| compound | theory | remark | trap level Et − Ev (+/0) [eV] | trap depth Ec − Et (+/0) [eV] | defect level ε(+1/0) with respect to the vacuum level [eV] | trap level Et − Ev (0/−) [eV] | trap depth Ec − Et (0/−) [eV] | defect level ε(0/-1) with respect to the vacuum level [eV] |
|---|---|---|---|---|---|---|---|---|
| an adatom of Ni on free-standing monolayer InSe | r2SCAN+rVV10 | the same atoms are lower as another defect; such values missed their lab check | 1.51 | 0.56 | -4.75 | 1.57 | 0.50 | -4.70 |